Simulation summary

When Li2GeO3 [Cmc21] is calculated with r2SCAN, the elastic constant (C44) is 55.9 GPa, the elastic constant (C55) is 46.6 GPa and the elastic constant (C66) is 37.8 GPa.
We ran r2SCAN on ZnS [P3m1] and found that its elastic constant (C11) is 133 GPa, its elastic constant (C12) is 57.2 GPa, its elastic constant (C13) is 45.4 GPa, its elastic constant (C33) is 146 GPa, its elastic constant (C44) is 30.8 GPa and its elastic constant (C14) is -10.0 GPa.
We ran r2SCAN on AlGaTeO$_6$ [P4$_2$nm, tetragonal] and found that its elastic constant (C11) is 305 GPa, its elastic constant (C12) is 174 GPa, its elastic constant (C13) is 144 GPa, its elastic constant (C33) is 488 GPa, its elastic constant (C44) is 134 GPa and its elastic constant (C66) is 217 GPa.
When Al$_2$ZnSe$_2$S$_2$ [C2, monoclinic] is calculated with r2SCAN, the elastic constant (C46) is 0.0 GPa.
When ZnGeAsP [Cc, monoclinic] is calculated with r2SCAN, the elastic constant (C46) is -0.3 GPa.
When CrMgP$_2$O$_7$ [C2, monoclinic] is calculated with r2SCAN+U and HSE06, the elastic constant (C11) is 184 GPa, the elastic constant (C12) is 55.0 GPa, the elastic constant (C13) is 82.8 GPa, the elastic constant (C22) is 236 GPa, the elastic constant (C23) is 118 GPa and the elastic constant (C33) is 216 GPa.
When Na$_3$P$_3$O$_6$N$_3$H$_3$·H$_2$O [C2, monoclinic] is calculated with r2SCAN, the elastic constant (C44) is 22.1 GPa, the elastic constant (C55) is 18.9 GPa, the elastic constant (C66) is 18.7 GPa, the elastic constant (C15) is -3.0 GPa, the elastic constant (C25) is 3.5 GPa and the elastic constant (C35) is 4.8 GPa.
When Ba$_3$As$_4$ [Fdd2, orthorhombic] is calculated with r2SCAN+rVV10 and r2SCAN, the elastic constant (C44) is 19.4 GPa, the elastic constant (C55) is 16.5 GPa and the elastic constant (C66) is 24.4 GPa.